Simulation summary

formula, space group, method, result
ZrV4Mo5, P4/mmm, DFT-r2SCAN, imaginary part of the interband dielectric function at 0.5 eV 135; imaginary part of the interband dielectric function at 0.75 eV 54; imaginary part of the interband dielectric function at 1 eV 36; imaginary part of the interband dielectric function at 1.25 eV 35; imaginary part of the interband dielectric function at 1.5 eV 33; imaginary part of the interband dielectric function at 2 eV 27
rock salt SnS, -, DFT-r2SCAN, imaginary part of the interband dielectric function at 0.5 eV 16; imaginary part of the interband dielectric function at 0.75 eV 13; imaginary part of the interband dielectric function at 1 eV 13; imaginary part of the interband dielectric function at 1.25 eV 16; imaginary part of the interband dielectric function at 1.5 eV 19; imaginary part of the interband dielectric function at 2 eV 25
KCd4As3, R-3m, r2SCAN+rVV10, imaginary part of the interband dielectric function at 0.5 eV 1.4; imaginary part of the interband dielectric function at 0.75 eV 1.8; imaginary part of the interband dielectric function at 1 eV 2.9; imaginary part of the interband dielectric function at 1.25 eV 4.6; imaginary part of the interband dielectric function at 1.5 eV 7.3; imaginary part of the interband dielectric function at 2 eV 8.5
Ta3VMn4, P4/mmm, DFT-r2SCAN, imaginary part of the interband dielectric function at 3 eV 24; imaginary part of the interband dielectric function at 5 eV 14
Sc2Ni6P5, I4/mmm, DFT-r2SCAN, imaginary part of the interband dielectric function at 0.5 eV 64; imaginary part of the interband dielectric function at 0.75 eV 37; imaginary part of the interband dielectric function at 1 eV 22; imaginary part of the interband dielectric function at 1.25 eV 17; imaginary part of the interband dielectric function at 1.5 eV 20; imaginary part of the interband dielectric function at 2 eV 14
TiPd12In3, P4/mmm, DFT-r2SCAN, imaginary part of the interband dielectric function at 3 eV 15; imaginary part of the interband dielectric function at 5 eV 5.3
BaZn2, C2/m, DFT-r2SCAN, imaginary part of the interband dielectric function at 3 eV 9.3; imaginary part of the interband dielectric function at 5 eV 3.7
YPdZn, P-62m, DFT-r2SCAN, imaginary part of the interband dielectric function at 3 eV 9.5; imaginary part of the interband dielectric function at 5 eV 6.4
Sc3Pd4Sn4, Immm, DFT-r2SCAN, imaginary part of the interband dielectric function at 3 eV 14; imaginary part of the interband dielectric function at 5 eV 7.3
MgCoGa, Pmmm, DFT-r2SCAN, imaginary part of the interband dielectric function at 0.5 eV 7.3; imaginary part of the interband dielectric function at 0.75 eV 18; imaginary part of the interband dielectric function at 1 eV 34; imaginary part of the interband dielectric function at 1.25 eV 73; imaginary part of the interband dielectric function at 1.5 eV 38; imaginary part of the interband dielectric function at 2 eV 18
Ca2RhPtZn, Imm2, DFT-r2SCAN, imaginary part of the interband dielectric function at 3 eV 10; imaginary part of the interband dielectric function at 5 eV 4.7
Y2RhCu2, C2/m, DFT-r2SCAN, imaginary part of the interband dielectric function at 0.5 eV 73; imaginary part of the interband dielectric function at 0.75 eV 47; imaginary part of the interband dielectric function at 1 eV 31; imaginary part of the interband dielectric function at 1.25 eV 25; imaginary part of the interband dielectric function at 1.5 eV 24; imaginary part of the interband dielectric function at 2 eV 18